Computed values

formula, symmetry, case, measured, theory, remark, result
ordered Hf0.5Ti0.5O2, Pmma, Pmma order with 0% unlike pairs, Hf0.5Ti0.5O2 (Pbcn): density 7.21 g/cm³, DFT (PBEsol), -, volumetric mass density 4.347 g/cc; average nearest-neighbor distance 1.884 Å; cell length a 3.883 Å; lattice constant b 6.219 Å; cell length c 9.186 Å
ZnAl2O4 spinel, -, -, "density 4.59 g/cm³ (spinel, X-ray density), a = 8.085 Å (gahnite, spinel, 299 K, X-ray diffraction)", DFT (PBEsol), -, volumetric mass density 4.598 g/cc; average nearest-neighbor distance 1.921 Å; cell length a 8.091 Å; average Al-site bond length (6 nearest neighbors) 1.917 Å
Co2RuCu, P-6m2, -, -, DFT (PBE), -, volumetric mass density 9.760 g/cc; average nearest-neighbor distance 2.534 Å; cell length a 2.599 Å; cell length c 8.215 Å; average Ru-site bond length (12 nearest neighbors) 2.562 Å
Pt6InP, P4/mmm, -, -, DFT (PBE), -, volumetric mass density 17.15 g/cc; average nearest-neighbor distance 2.770 Å; cell length a 4.040 Å; cell length c 7.807 Å; average P-site bond length (12 nearest neighbors) 2.779 Å
Al4P3, R-3m, -, -, rev-vdW-DF2, -, volumetric mass density 2.797 g/cc; average nearest-neighbor distance 2.489 Å; cell length a 3.600 Å; cell length c 31.87 Å; average distance from the Al site to its first coordination shell 2.521 Å
Te, Pm-3m, -, "Te (hexagonal (trigonal symmetry), P3121): density 6.24 g/cm³ (298 K)", PBE+D3(BJ), -, volumetric mass density 6.751 g/cc; average nearest-neighbor distance 3.154 Å; cell length a 3.154 Å; shortest Te–X distance (X any atom) 3.154 Å
Sr2ZnH6, I4/mmm, -, -, DFT (PBEsol), -, volumetric mass density 4.058 g/cc; average nearest-neighbor distance 2.048 Å; cell length a 3.861 Å; cell length c 13.54 Å; average Sr-site bond length (8 nearest neighbors) 2.568 Å
V3Fe3Ga2C2, P-4m2, -, -, DFT (PBE), -, volumetric mass density 6.849 g/cc; average nearest-neighbor distance 2.087 Å; cell length a 3.889 Å; cell length c 7.754 Å; average V-site bond length (2 nearest neighbors) 1.957 Å
ordered Zr0.5Hf0.5O2, P-4m2, -, -, DFT (PBE), -, volumetric mass density 8.104 g/cc; average nearest-neighbor distance 2.069 Å; cell length a 3.605 Å; cell length c 5.262 Å; average Hf-site bond length (4 nearest neighbors) 2.065 Å
AlB2-type WB2, P6/mmm, -, "a = 3.02, c = 3.05 Å (AlB2 type); WB2 (phase not stated): density 13 g/cm³", DFT (PBEsol), -, volumetric mass density 13.10 g/cc; average nearest-neighbor distance 1.960 Å; cell length a 3.013 Å; cell length c 3.313 Å; average W-site bond length (12 nearest neighbors) 2.402 Å
MnAsTe3, C2/m, -, -, rev-vdW-DF2, -, volumetric mass density 6.247 g/cc; average nearest-neighbor distance 2.628 Å; cell length a 7.162 Å; lattice constant b 11.97 Å; cell length c 6.726 Å; β (conventional cell) 109.0 degrees
Ru6GeSi2, P-62m, -, -, DFT (PBE), -, volumetric mass density 9.713 g/cc; average nearest-neighbor distance 2.396 Å; cell length a 6.126 Å; cell length c 3.868 Å; average distance from the Ru site to its first coordination shell 2.720 Å
CrMoN2, P-3m1, P-3m1 order with 25% unlike pairs, -, DFT (PBE), "doubtful: the cells may differ in a second way, such as a distortion that only some of them made, so their differences needn't come from the stated change", volumetric mass density 7.986 g/cc; average nearest-neighbor distance 2.075 Å
Sr2HfNbO6, P4/mmm, -, -, DFT (PBEsol), -, volumetric mass density 6.707 g/cc; average nearest-neighbor distance 2.189 Å; cell length a 4.063 Å; cell length c 8.140 Å; average Nb-site bond length (6 nearest neighbors) 2.021 Å
ZnIn6SnN8, P3m1, -, -, DFT (PBE), -, volumetric mass density 6.618 g/cc; average nearest-neighbor distance 2.109 Å; cell length a 7.067 Å; cell length c 5.714 Å; average Sn-site bond length (4 nearest neighbors) 2.101 Å
In3Ga2NSb4, R3m, -, -, DFT (PBE), -, volumetric mass density 5.525 g/cc; average nearest-neighbor distance 2.556 Å; cell length a 4.361 Å; cell length c 53.92 Å; average N-site bond length (4 nearest neighbors) 2.408 Å